DFT results

compound & space group & case & method & remark & result \\
\hline
4H-SiC (P63mc) with a substitutional Sb concentration of 1.3×10²¹/cm³ (2.78% of C lattice sites) & - & uncharged dopants in a regular array, each on a hexagonal site next to 4 silicon atoms, r2SCAN lattice as before doping, 3m symmetry at the dopant, SOC ignored & r2SCAN meta-GGA & not checked against measurements; another form is close in energy, and other methods may prefer it & energy of the lowest split conduction-band-edge level in the doped crystal relative to the undoped edge -0.225 eV; spectral weight of the lowest level of the split conduction band edge 75 %; energy of the second-lowest split conduction-band-edge level in the doped crystal relative to the undoped edge 0.009 eV; unfolded spectral weight of the second-lowest component of the split conduction band minimum 17 % \\
CH3C(CH3)N(ads) on Al3Ta(110) with Al termination & - & - & rev-vdW-DF2 & - & shortest adsorbate-to-substrate N–Al bond distance 1.94 Å; d(C–C) in the adsorbate 1.50 Å; adsorbate C–N bond length 1.29 Å \\
monoclinic hafnium oxide & - & F dopant on an O site paired with an interstitial F atom (F_O–F_i), charge +1, spin 1/2, on the O site with 3 Hf at a mean 2.08 Å, about C1 symmetry, nucleus: Hf with 7 O at 2.06 to 2.20 Å, 2.16 Å from the atom with the most spin & DD-PBE0 on HSE06 geometries & a lower, rearranged state exists; the isotropic part lacks core polarization & ¹⁷⁷Hf isotropic hyperfine parameter a_iso -18.7 MHz; ¹⁷⁷Hf anisotropic hyperfine parameter b (A∥ = a + 2b) -0.77 MHz \\
adsorbate-free Pt(111) & - & one impact of a neutral 6.8 eV Xe atom, angle to normal: 45°, impact parameters: 0.94 Å and 1.90 Å (two top-layer Pt atoms), slab temperature: 0 K & r2SCAN molecular dynamics & one trajectory, not a mean & largest depth attained by Xe along the inward normal from the uppermost host atom (negative above it) -1.87 Å; smallest projectile–Pt internuclear distance during the collision 2.31 Å; max. recoil KE of any Pt slab atom 0.67 eV \\
reaction CH3CH2OH* + Cl* → CH3CH2O* + HCl* on the Ni(111) surface & - & - & RPBE//rev-vdW-DF2 & not checked against measurements & energy change of the surface reaction, each species adsorbed on its own 1.06 eV \\
Σ33 (714)[11-2] symmetric tilt grain boundary in CsCl-type NiAl & - & - & PBEsol + Landauer transport & the same calculation in r2SCAN missed its lab check on pure metals' clean boundaries & ASR (area-specific resistance) 0.657 fΩ m²; mean reflection coefficient for electrons 40.3 %; Landauer conductance per unit cross-sectional area 0.6138 ×10¹⁵ S/m² \\
amorphous SiO2 surface bearing 4.1 OH groups per nm² & - & reaction Mo(CO)6 → Mo(CO)5* + CO at a full inhibitor layer of bis(dimethylamino)dimethylsilane (bound by SiMe2(NMe2)2 + H* → SiC4H12N* + C2H7N; 2.1 per nm²), supercell area 1.45 nm², p_gas = 10 Pa & transition-state theory on HSE06-D3(BJ)//r2SCAN+rVV10 & not checked against measurements; one patch of a glass that a learned potential made; the slab has a lower form; with estimated vibrations & Ea(from adsorbed state, 250 °C) in the Arrhenius rate law 1.62 eV; log10 of the surface reaction rate constant relative to the adsorbed state, k in s⁻¹, T = 250 °C -3.1; base-10 logarithm of the reverse rate coefficient in s⁻¹ at 250 °C 9.9; log10 of the reaction probability per surface collision at 250 °C -14.8 \\
Zn3Ru & I4/mmm, no. 139 & - & optB88-vdW//rev-vdW-DF2 & not checked against measurements & harmonic formation free energy at 200 °C -0.109 eV per atom; harmonic formation free energy at 300 °C -0.105 eV per atom; harmonic formation free energy at 400 °C -0.100 eV per atom \\
aqueous oxidation of the Si-Si bond of SiF-Si across the dimer of a nine-atom cage cut from Si(100) and capped with H (a cluster model of silicon) by HO2⁻ & - & explicit solvation by 3 extra waters, 1 molar etchant, oxidation in more than one elementary step & LC-ωPBE-D3(BJ)/SMD//B3LYP-D4 & this method missed its lab check; the change with temperature is unreliable & log10(k_Eyring/s⁻¹) per bond at 80 °C with 1 mol/L etchant 2.5 \\
amorphous Si3N4 with surface densities of 4.3 NH2 and 4.3 NH per nm² & - & reaction N-H* + Hf(OiPr)4 → N-Hf(OiPr)3* + iPrOH (Hf(OiPr)4 = tetraisopropoxohafnium) at a full inhibitor layer of acetic acid (bound by AcOH + NH2* → C2H3O2* + NH3; 4.3 per nm²), supercell area 1.16 nm², p_gas = 10 Pa & transition-state theory on HSE06-D3(BJ)//r2SCAN+rVV10 & not checked against measurements; its edge-sharing tetrahedra may be unusually reactive; one patch of a glass that a learned potential made; the slab has a lower form; with estimated vibrations & base-10 logarithm of the reverse rate coefficient in s⁻¹ at 250 °C 8.6; log10 of the reaction probability per surface collision at 250 °C -18.7 \\
single Ru adatom on Mo(110) with 0.25 ML Ag substituted into the top layer & - & - & transition-state theory on PBEsol with r2SCAN+rVV10's prefactor & not checked against measurements; the adatom is metastable, as it's lower once it enters or rearranges the surface; the added element's arrangement is assumed; the prefactor is assumed, and may be tenfold off & adatom-surface atom exchange rate per path at 25 °C 4.8e-13 s⁻¹; adatom-surface atom exchange rate per path at 100 °C 4.8e-08 s⁻¹; adatom-surface atom exchange rate per path at 250 °C 0.024 s⁻¹; adatom-surface atom exchange rate per path at 400 °C 34 s⁻¹ \\
amorphous TiO2 with 4.1 OH per nm², carrying the product of O-H* + Ru(EtCp)2 → O-Ru(EtCp)* + EtCpH & - & H2 adsorbed, 1.46 nm² cell & transition-state theory on HSE06-D3(BJ)//r2SCAN+rVV10 & not checked against measurements; includes a rearrangement of the surface; one patch of a glass that a learned potential made; the adsorbed molecule has a nearly broken bond & log10 of the rate coefficient for molecular desorption in s⁻¹ at 150 °C 11.5; log10 of the rate coefficient for molecular desorption in s⁻¹ at 250 °C 12.3; log10 of the rate coefficient for molecular desorption in s⁻¹ at 350 °C 12.8 \\
amorphous mixed oxide of indium, gallium and zinc in the atomic proportions 2:2:1 & - & O atom (of a hydroxyl; neighbours Ga at 1.82 Å (which has 4 O), In at 2.13 Å (6 O); H at 1.010 Å; 1.01 Å from the defect) at interstitial H (charge +1; as a hydroxyl; nearest metals Ga at 2.3 Å, Ga at 2.3 Å, Zn at 2.4 Å, Zn at 2.5 Å and In at 2.6 Å), broadening = 1 eV, energy calibrated to expt. ZnO peak & r2SCAN with a full core hole & not checked against measurements; a learned potential made the glass; includes a lasting rearrangement of the glass & X-ray absorption cross-section σ at O K-edge peak 1 of 3 0.84 Mb; O K-edge XAS peak cross-section (peak 2 of 3) 1.43 Mb; O K-edge XANES peak cross-section (peak 3 of 3) 0.52 Mb \\
the gas-phase reaction Ta(NEt)(OiPr)3 → Ta(NEt)H(OiPr)2 + Me2CO & - & - & PBE0-D3(BJ) & not checked against measurements; the saddle lies below the separated products & single-step enthalpy barrier at 298 K 189.7 kJ mol⁻¹; ΔS^‡ for one step at 298 K, 1 bar 2 J/(mol K) \\
C & Fd-3m & interstitial Si, with the pure elements as reservoirs & HSE06 hybrid DFT & a lower state may be missing; not checked against measurements & defect formation energy at the valence band maximum (q = +1) 14.70 eV; defect formation energy at the valence band maximum (q = -1) 18.93 eV \\
single Mo atom adsorbed on Ir(111) at a biaxial strain of −1.5% & - & - & r2SCAN+rVV10 & - & shortest distance to an Ir atom at the most stable adsorption site 2.35 Å; adatom height at the lowest-energy site, relative to the outermost atom of the clean surface 1.81 Å; Bader charge at the most stable site 0.83 e; absolute Hirshfeld spin moment of the adatom at its most stable site 0.00 μB; energy in the hcp hollow less that in the fcc hollow -0.173 eV \\
otherwise bare Ge0.875Sn0.125(001)-2×1 surface, biaxially strained by −1.9% to match the in-plane lattice of Ge & - & reaction Cl* + H* → HCl(g) (recombinative desorption) at the two atoms of one dimer (Ge-Cl and Ge-H), surface supercell of 2.56 nm² & transition-state theory on RPBE//r2SCAN+rVV10 & r2SCAN+rVV10 missed its lab check on barriers; one random arrangement of the alloy; the products lie above the transition state & log10[k(300 °C)/s⁻¹] 1.2; log10[k(400 °C)/s⁻¹] 3.0; log10[k(500 °C)/s⁻¹] 4.3 \\
the gas-phase reaction SiHCl3 + NH3 → SiHCl2(NH2) + HCl & - & - & ωB97M-V//PBE0-D3(BJ) & not checked against measurements; the barrier from the reactants' complex may be much higher & ΔH‡ (298 K), one step, relative to separated reactants 53.4 kJ mol⁻¹; activation Gibbs energy ΔG‡ at 298 K and 1 bar for a single step, with separated reactants as the zero of energy 96 kJ mol⁻¹; activation Gibbs energy ΔG‡ at 500 K and 1 bar for a single step, with separated reactants as the zero of energy 126 kJ mol⁻¹; activation Gibbs energy ΔG‡ at 700 K and 1 bar for a single step, with separated reactants as the zero of energy 156 kJ mol⁻¹ \\
bare Cu(111) & - & surface Cu atom (bonded to 9 Cu, and to N of the adsorbate; 0.2 Å above the adsorbate-free surface's top heavy atom; one of 2 alike) beside the adsorbed product of the step SiMe3* → SiMe2* + Me* (earlier: SiMe3(NMe2) dissociates at its bond to NMe2), coverage 1.14 per nm² & PBEsol ΔSCF on r2SCAN+rVV10 geometries & its lab check passed, but had no case like this; the product may have lower forms & Cu 2p3/2 core-level binding energy relative to EF (calibrated against one experimental peak) 932.47 eV; ΔEB(Cu 2p3/2) relative to the substrate line -0.34 eV \\
SiH overlayer on Rh(111) & - & A = 1.01 nm² & r2SCAN+rVV10//rev-vdW-DF2 & lies above a mixture of thinner and denser layers in rev-vdW-DF2; the slab's lower magnetic state isn't used & mean energy of formation per adsorbate from SiH4(g) and H2(g) at 13.9 per nm² -1.32 eV \\
gas-phase reaction MoO2F2 + NH3 → MoO2F(NH2) + HF & - & - & transition-state theory on ωB97M-V//PBE0-D3(BJ) & not checked against measurements; the barrier from the reactants' complex may be much higher & log10 of the rate per molecule in s⁻¹ at a co-reactant partial pressure of 100 Pa and 200 °C -2.3; log10 of the rate per molecule in s⁻¹ at a co-reactant partial pressure of 100 Pa and 300 °C -1.5; log10 of the rate per molecule in s⁻¹ at a co-reactant partial pressure of 100 Pa and 400 °C -0.8 \\
a-InGaZnO4 at a low density of 4.75 g/cm³ & - & O atom (bonded to 1 In and 2 Zn; 3.60 Å from the defect) at an O vacancy holding one H (charge +1; as H on metal; the missing O was bonded to 2 In and 1 Ga; nearest metals Ga at 1.7 Å, In at 2.1 Å, Zn at 3.3 Å, In at 3.4 Å and In at 3.6 Å) & HSE06 on r2SCAN geometries & such values missed their lab check; a learned potential made the glass; includes a lasting rearrangement of the glass & ¹⁷O C_Q 3.82 MHz \\
rock-salt TaC Σ3 (11-1)/(-1-15)[1-10] asymmetric tilt grain boundary & - & - & r2SCAN meta-GGA & not checked against measurements & work of separation of the interface 4.43 J m⁻² \\
hydroxylated m-ZrO2(-111) with 4.5 × 10¹⁴ bridging OH/cm² & - & reaction O-H* + HfCpCl3 → O-Hf(C5H5)Cl2* + HCl (HfCpCl3 = trichloro(cyclopentadienyl)hafnium), supercell area 1.33 nm², p_gas = 10 Pa & transition-state theory on optB88-vdW//r2SCAN+rVV10 & r2SCAN+rVV10 missed its lab check on sticking probabilities; a higher saddle may lie on the way; an unconfirmed saddle; an upper limit; includes a rearrangement of the surface; with estimated vibrations & base-10 logarithm of the per-site net rate in s⁻¹ at 150 °C, assuming no competing reactions -4.2; base-10 logarithm of the per-site net rate in s⁻¹ at 250 °C, assuming no competing reactions -1.0; base-10 logarithm of the per-site net rate in s⁻¹ at 350 °C, assuming no competing reactions 1.1; base-10 logarithm of the per-site net rate in s⁻¹ at 450 °C, assuming no competing reactions 2.6 \\
Zn(C2H5)(acac)(ads) → Zn(C2H5)(ads) + acac(ads) on Ru(0001) & - & acac: acetylacetonate & RPBE//rev-vdW-DF2 & the top lies below the separated reactants or products & transition-state energy relative to the adsorbed reactant -0.05 eV; transition-state energy referenced to the vapor-phase reactant 0.00 eV \\
silicon-I & - & substitutional Sn impurity paired with a substitutional Zn impurity (Sn_Si–Zn_Si), charge -1, spin 1/2, about C3v symmetry, nucleus: Si with 4 Si at 2.35 to 2.36 Å, 5.89 Å from the atom with the most spin, mean of 3 alike & PBEsol on HSE06 geometries & - & Voronoi spin population of the atom 0.030 electrons \\
Gd substituting for Hf at a (011)-oriented head-to-tail 90° domain wall in ferroelectric orthorhombic HfO2 (Pca21) & - & twin variants related by b↔c under (a,c,b), charge q = -1, defect site (0.5, 0.5, 0) referred to the nonpolar parent cell, one defect for every 74 Å² of wall & r2SCAN on r2SCAN+rVV10 geometries & not checked against measurements; the two domains differ here, though by symmetry they shouldn't; the periodic cell distorts the wall's potential step; uncorrected for its images' field, which can attract the wall & magnitude of the defect energy difference between the two domains 0.034 eV \\
ferroelectric Pca2_1 Hf0.5Zr0.5O2(111) film sandwiched between Ru(0001) electrodes under short-circuit conditions & - & cation-ordered monodomain film of 6 cation layers, hcp Ru strained to the film lattice, sharp interfaces, P relative to cubic fluorite, top interface with 1/2 excess H per terminal cation, P toward the top electrode & r2SCAN+rVV10 & not checked against measurements & change in electron barrier height at the top interface relative to the stoichiometric interface -0.09 eV \\
initially bare InP(110), after adsorbing 4.1 H per nm² & - & reaction 1/2 H2(g) → H(surface), 1.47 nm² cell & HSE06//r2SCAN+rVV10 & r2SCAN+rVV10 missed its lab check on metals & average reaction energy from zero to this coverage -0.20 eV; average reaction energy from 2.7 per nm² to this coverage -0.27 eV \\
N solute atom in the [001]-tilt Σ5 (210) symmetric grain boundary of bcc W & - & 0.90 nm² per solute atom & r2SCAN meta-GGA & not checked against measurements & free surface segregation energy E_seg (bulk W interstitial reference, most stable site on either fracture surface, exothermic negative) -4.13 eV \\
Si0.5Ge0.5(100)-(2×1), with one H on each dimer atom & - & etch step (*Ge)2(*SiH)GeH + H2O(g) + H2O(g) → (*Ge)2(*SiH)Ge(OH) + H2(g) + H2O(g) (H2O replacing H, with a second H2O as the proton's relay), 1.22 nm² cell & rev-vdW-DF2//r2SCAN+rVV10 & r2SCAN+rVV10 missed its lab check on barriers; one random arrangement of the alloy & barrier height measured from the adsorbed state 1.54 eV; ETS relative to the separated reactants 1.01 eV; reverse activation energy from the adsorbed products 1.55 eV; effective activation energy Ea,eff (largest uphill climb from any state to a later one, desorption included) 1.54 eV \\
wurtzite-type AlN with zinc substituted on 4.17% and germanium on 4.17% of the cation sites & - & 0 GPa, Al44Zn2Ge2N48 quasirandom supercell, single configuration & r2SCAN+rVV10 & - & crystal density 3.534 g/cc; effective IR-active phonon frequency for E ⊥ c 665 cm⁻¹; effective polar-mode frequency along the c-axis 613 cm⁻¹ \\